Calculated properties

Q: What does RPA@r²SCAN give for NaTiS2 in P-3m1?
A: The ΔHf is -1.62 eV atom⁻¹.

Task: estimate the MS2 result for ZrCr₂Se in Cmcm (remark: not the ground state; doubtful: it includes the strain energy of another functional's geometry).
Answer: ΔHf -0.06 eV atom⁻¹